Crystal; Space group; Functional; Result
η-W₆Co₆C; -; r2SCAN+SOC; W orbital moment for magnetization along the a axis -0.010 Bohr magnetons
LaW₂Ge₂C; #123; DFT-r2SCAN; "average Bader charge of La 1.55 e; average Bader charge of W 0.78 e; average Bader charge of Ge -0.73 e; average Bader charge of C -1.64 e"
Cs₂SnSbH; #11; r2SCAN+rVV10; "closest Sn–H contact distance 1.83 angstrom; closest Sn–Sb contact distance 2.91 angstrom; closest Cs–H contact distance 2.92 angstrom"
C₂₄H₂₂Cl₂N₄O₆; #2; r2SCAN+rVV10; conduction-band effective mass 17° off the ac-plane normal 14 m_0